| Formula | Symmetry | Method | Result |
|---|---|---|---|
| AlCsGeO<sub>4</sub> | #44 | r2SCAN | mean Bader basin volume (Cs) 36.2 Å³; mean Bader basin volume (Al) 3.6 Å³; mean Bader basin volume (Ge) 7.7 Å³; mean Bader basin volume (O) 18.1 Å³ |
| In<sub>2</sub>ZnTe<sub>2</sub>Se<sub>2</sub> | #1 | r2SCAN+rVV10 | mean Bader basin volume (Zn) 16.0 Å³; mean Bader basin volume (In) 22.6 Å³; mean Bader basin volume (Te) 40.7 Å³; mean Bader basin volume (Se) 34.1 Å³ |